Simulation summary

Hf1 Mn1 Sb1 (P4/nmm) | N12 | average volume per atom 17.7 Å³ per atom
B1 Ir1 O3 (R3̄c) | PET-OMAD-S (machine-learned potential) | average volume per atom 9.1 Å³ per atom
ordered Zn₀.₄Cd₀.₆Se₀.₁S₀.₁Te₀.₈ (P1), -0.5% (001) biaxial strain | Stillinger-Weber (force field) | average volume per atom 29.8 Å³ per atom
Gd2 Mo1 O2 (I4/mmm), uniaxial [001] strain of +1% | DFT-PBEsol | average volume per atom 19.1 Å³ per atom
Ag2 Pd1 Sr1 (Cmcm) | DFT-HSE06 | average volume per atom 22.7 Å³ per atom
Ga6Al2Se5S3 (P3m1), at 1 GPa | HSE06+D3 | average volume per atom 23.0 Å³ per atom
C1 Sn2 (Fm3̄m) | WC | average volume per atom 20.4 Å³ per atom
Sc2VAsO8 (Amm2) | DFT-PBEsol | average volume per atom 12.9 Å³ per atom